OH⁻-driven cleavage of the Si-O linkage of Si(OH)$_3$-OH in water (no explicit water beyond the model, etchant concentration 1 mol·L⁻¹, associative mechanism) was studied in PBE0-D3(BJ)/SMD//B3LYP-D4 (remark: this method missed its lab check; with so few waters the barrier may be far off), where its overall free-energy barrier ΔG‡ (25 °C, largest climb from the reactants or any earlier minimum) equals 60.6 kJ mol⁻¹ and its lg(k/s⁻¹) per bond from Eyring theory at 25 °C and c(etchant) = 1 mol/L equals 2.2.
the aqueous cleavage of the Si-C bond of SiF3-CH2Si(OH)3 (a cluster model of SiC or SiCO) by OH⁻ (3 further explicit waters, etchant at 1 mol/L, an alternative to the lowest path found, associative path) was studied in LC-ωPBE-D3(BJ)/SMD//B3LYP-D4 (remark: this method missed its lab check), where its overall free-energy barrier ΔG‡ (25 °C, largest climb from the reactants or any earlier minimum) equals 140.4 kJ mol⁻¹.
Within PBE0-D3(BJ)/SMD//B3LYP-D4, the oxidative attack of H$_2$O$_2$ on the Ge–Si bond of the GeH$_2$(SiH$_3$)–SiH$_3$ cluster model of SiGe in water (6 extra explicit H2O, [etchant] = 1 M, one-step oxidation, not the lowest path found) (remark: this method missed its lab check; ωB97M-V's barriers for Ge and SiGe are far above those from measured etch rates) is found to have an overall free-energy barrier ΔG‡ (25 °C, largest climb from the reactants or any earlier minimum) of 111.3 kJ mol⁻¹.
Within r²SCAN-D4/SMD//B3LYP-D4, the aqueous cleavage of the Si-H bond of SiH$_3$-H by HF$_2$⁻ with NH$_4$⁺ (3 additional explicit water molecules, 1 M preassociated etchant, associative pathway) (remark: this method missed its lab check) is found to have an overall free-energy barrier ΔG‡ (25 °C, largest climb from the reactants or any earlier minimum) of 67.1 kJ mol⁻¹ and a log10 of the pseudo-first-order Eyring rate constant per bond in s⁻¹ at 25 °C and 1 mol/L preassociated etchant of 1.0.
Within PBE0-D3(BJ)/SMD//B3LYP-D4, the oxidation of the Si-Si linkage in Si(SiH$_3$)(OH)$_2$-SiH$_3$ (a molecular model of silicon) in aqueous media with H$_2$SO$_5$ as the oxidant (+3 explicit H2O, [preassociated etchant] = 1 M, one-step oxidation) (remark: this method missed its lab check) is found to have an overall free-energy barrier ΔG‡ (25 °C, largest climb from the reactants or any earlier minimum) of 86.4 kJ mol⁻¹ and a log10 of the pseudo-first-order Eyring rate constant per bond in s⁻¹ at 25 °C and 1 mol/L preassociated etchant of -2.3.
H$_3$PO$_4$ attack on the Si-O bond of Si((CH$_2$)$_3$NH$_2$)(OH)$_2$-OSiH$_3$ in water (cluster model of a low-k dielectric or a silane monolayer) (associative pathway, 3 additional explicit waters, etchant concentration 1 mol/L) was studied in r²SCAN-D4/SMD//B3LYP-D4 (remark: this method missed its lab check), where its overall free-energy barrier ΔG‡ (25 °C, largest climb from the reactants or any earlier minimum) equals 54.1 kJ mol⁻¹ and its lg(k/s⁻¹) per bond from Eyring theory at 25 °C and c(etchant) = 1 mol/L equals 3.3.
the aqueous cleavage of the Si-O bond of Si(OH)F2-OH by water (3 further explicit waters, in pure water, associative path) was studied in LC-ωPBE-D3(BJ)/SMD//B3LYP-D4 (remark: this method missed its lab check), where its overall free-energy barrier ΔG‡ (25 °C, largest climb from the reactants or any earlier minimum) equals 30.7 kJ mol⁻¹ and its log10 of the Eyring rate constant per bond (s⁻¹) in pure water at 25 °C equals 7.4.
Within r²SCAN-D4/SMD//B3LYP-D4, the aqueous cleavage of the Si-O bond of Si(OH)3-OSi(CH3)3 (a cluster model of a silylated oxide or low-k film) by water (3 further explicit waters, in pure water, associative path) (remark: this method missed its lab check) is found to have an overall free-energy barrier ΔG‡ (25 °C, largest climb from the reactants or any earlier minimum) of 85.1 kJ mol⁻¹ and a log10 of the Eyring rate constant per bond (s⁻¹) in pure water at 25 °C of -2.1.
Within r²SCAN-D4/SMD//B3LYP-D4, the oxidative attack of H$_2$O$_2$ on the Si–Ge bond of the SiH$_2$(GeH$_3$)–GeH$_3$ cluster model of SiGe in water (1 explicit waters beyond the reactants, c(etchant) = 1 mol/L, one-step oxidation) (remark: this method missed its lab check; ωB97M-V's barriers for Ge and SiGe are far above those from measured etch rates) is found to have an overall free-energy barrier ΔG‡ (25 °C, largest climb from the reactants or any earlier minimum) of 133.6 kJ mol⁻¹ and a lg(k/s⁻¹) per bond from Eyring theory at 25 °C and c(etchant) = 1 mol/L of -10.6.
the oxidation of the Si-Sn bond in the SiGeSn cluster model SiH$_3$-SnH$_3$ by aqueous peracetic acid (3 further explicit waters, etchant at 1 mol/L, a second alternative to the lowest path found, multistep oxidation) was studied in PBE0-D3(BJ)/SMD//B3LYP-D4 (remark: this method missed its lab check; rough, as a constrained structure stands in for a saddle), where its overall free-energy barrier ΔG‡ (25 °C, largest climb from the reactants or any earlier minimum) equals 103.4 kJ mol⁻¹.
Within ωB97M-V/SMD//B3LYP-D4, aqueous-phase Hf–O bond scission in the cluster model Hf(OH)$_3$–OZr(OH)$_3$ of doped or mixed HfO$_2$, etchant OH⁻ (1 M etchant, +3 explicit H2O, hydrolytic cleavage) (remark: this method missed its lab check; the metal has fewer neighbors than in many solids, so may react far more easily than its film; the metal may hold too few waters; ωB97M-V's barriers on metals are below measured ones; forms with a further bridge, which can be much lower, were left out) is found to have an overall free-energy barrier ΔG‡ (25 °C, largest climb from the reactants or any earlier minimum) of 62.4 kJ mol⁻¹ and a lg(k/s⁻¹) per bond from Eyring theory at 25 °C and c(etchant) = 1 mol/L of 1.9.
Within PBE0-D3(BJ)/SMD//B3LYP-D4, the aqueous SiH$_2$(OH)-Ge(SiH$_3$)$_3$ + HF$_2$⁻ reaction (Si–Ge cleavage, SiGe cluster model) (associative pathway, 3 additional explicit waters, etchant concentration 1 mol/L) (remark: this method missed its lab check; rough, as its top isn't a saddle; ωB97M-V's barriers for Ge and SiGe are far above those from measured etch rates) is found to have an overall free-energy barrier ΔG‡ (25 °C, largest climb from the reactants or any earlier minimum) of 45.2 kJ mol⁻¹ and a lg(k/s⁻¹) per bond from Eyring theory at 25 °C and c(etchant) = 1 mol/L of 4.9.
Within r²SCAN-D4/SMD//B3LYP-D4, the wet-etch step in which aqueous F⁻ breaks the Si-H bond on silicon (modeled as the cluster SiH(SiH$_3$)$_2$-H) (plus 6 explicit H2O, etchant conc. 1 M, proceeding directly with no adduct on a path other than the lowest found) (remark: this method missed its lab check) is found to have an overall free-energy barrier ΔG‡ (25 °C, largest climb from the reactants or any earlier minimum) of 110.9 kJ mol⁻¹.
Within ωB97M-V/C-PCM//B3LYP-D4, the aqueous reaction of H$_3$PO$_4$ plus H$_3$O⁺ with Si(OH)$_3$-OB(OH)$_2$ (a cluster representing borosilicate glass) that breaks the Si-O bond (3 additional explicit water molecules, 1 M preassociated etchant, associative pathway) (remark: this method missed its lab check) is found to have an overall free-energy barrier ΔG‡ (25 °C, largest climb from the reactants or any earlier minimum) of 79.1 kJ mol⁻¹ and a log10 of the pseudo-first-order Eyring rate constant per bond in s⁻¹ at 25 °C and 1 mol/L preassociated etchant of -1.1.
Within ωB97M-V/C-PCM//B3LYP-D4, the aqueous SiH$_2$(GeH$_3$)-GeH$_3$ + HF reaction (Si–Ge cleavage, SiGe cluster model) (associative pathway, 4 additional explicit waters, etchant concentration 1 mol/L) (remark: this method missed its lab check; a structure keeps a stray imaginary mode; ωB97M-V's barriers for Ge and SiGe are far above those from measured etch rates) is found to have an overall free-energy barrier ΔG‡ (25 °C, largest climb from the reactants or any earlier minimum) of 109.5 kJ mol⁻¹ and a lg(k/s⁻¹) per bond from Eyring theory at 25 °C and c(etchant) = 1 mol/L of -6.4.
Within ωB97M-V/SMD//B3LYP-D4, Si–Si bond breaking by F⁻ attack on SiF$_3$-SiH$_2$SiH$_3$ in water (cluster model for Si) (1 M etchant, 3 more waters treated explicitly, associative channel, distinct from the lowest-lying path found) (remark: this method missed its lab check; rough, as a constrained structure stands in for a saddle) is found to have an overall free-energy barrier ΔG‡ (25 °C, largest climb from the reactants or any earlier minimum) of 76.3 kJ mol⁻¹.